DFT results

At the r2SCAN level, tetragonal TiCoBe₂Ge (No. 139) shows a shear modulus of 96 GPa and a modulus of elasticity in tension of 237 GPa.
According to r2SCAN, FeCrO3 (R-3) has a total magnetic moment per atom of 0.00 μB/atom.
At the r2SCAN+D4 level, monoclinic AsI₃ (No. 14) shows a D_calc of 4.75 g/cm3. Measurements on AsI3 (hexagonal, R-3) find a density of 4.73 g/cm³ (298 K).
According to r2SCAN, tetragonal KInO₂ (No. 122) has a D_calc of 4.32 g/cm3, a decomposition energy ΔEd (compound minus competing phases) of 107 meV atom⁻¹ and a cohesive energy of 3.94 eV/atom.
According to r2SCAN, hexagonal TiBeGe (No. 194) has a D_calc of 5.40 g/cm3, a cohesive energy of 4.58 eV/atom and an electronic DOS g(EF) of 0.225 per eV per atom.
At the r2SCAN level, UCu2Ge2 (I4/mmm) shows a formation energy of -0.34 eV/atom.
According to r2SCAN+U+rVV10, orthorhombic Rb₃CoCl₅ (No. 17) has a total magnetic moment per atom of 0.00 μB/atom.
According to r2SCAN+rVV10, tetragonal LiAg₂PS₄ (No. 121) has a formation energy of -0.50 eV/atom.
At the r2SCAN level, CuInCr4Se8 (F-43m) shows a volume per atom of 21.5 Å^3/atom.
According to r2SCAN+U, tetragonal CsCo₂F₇ (No. 140) has a formation energy of -2.36 eV/atom.
According to HSE06, hexagonal LaNiSb (No. 194) has a calculated VBM–CBM gap of 0.00 eV.
According to r2SCAN, hexagonal Ta₃W₂GeC₄ (No. 187) (no spin) has a formation energy of -0.34 eV/atom.